Simulation summary

| Compound | Space group | System | Functional | Remark | Result |
|---|---|---|---|---|---|
| trigonal ordered Cd₀.₅Hg₀.₂₅Zn₀.₂₅Te | P3m1 | - | PBE | - | elastic stiffness c33 69.42 GPa; elastic stiffness c44 11.88 GPa; isotropic Poisson ratio (VRH) 0.328; longitudinal sound velocity vl (polycrystalline) 3.032 km/s; isotropic aggregate VS 1.534 km/s; ΘD (elastic) 156.9 K |
| monoclinic BaMgCd₄Sb₄ | P2/m | - | PET-OMat-S (machine-learned potential) | - | lowest optical-branch frequency at the BZ center (negative for an imaginary mode) -59.41 cm^-1 |
| rhombohedral Li₂Zn₂InSb | R3m | - | MACE-MPA-0 (machine-learned potential) | without LO-TO splitting | top zone-centre optical mode 277 cm^-1 |
| rhombohedral ordered ScGa₀.₅Al₀.₅O₃ | R3 | - | LAK | - | computed band-gap energy 5.07 eV |
| cubic Sr₂AlSbO₆ | Fm3̄m | +0.75% uniaxial strain parallel to [110] | PBE | - | static dielectric constant ε0 21.3 |
| tetragonal CsPbFBr₂ | P4/mmm | -1.5% uniaxial strain parallel to [110] | PBE0@PBE | - | computed band-gap energy 2.96 eV |
| hexagonal TcNBr | P6̄m2 | - | MACE-MPA-0 (machine-learned potential) | doubtful: it includes the strain energy of another functional's geometry | E_f 0.51 eV atom⁻¹ |
| trigonal InBP₂ | P3m1 | - | PBEsol | - | mass density 4.396 g/cm^3; mean nearest-neighbor separation 2.123 Å; unit-cell parameter a 3.601 Å; lattice parameter c 6.309 Å; average distance from the In site to its 4 nearest neighbors 2.451 Å |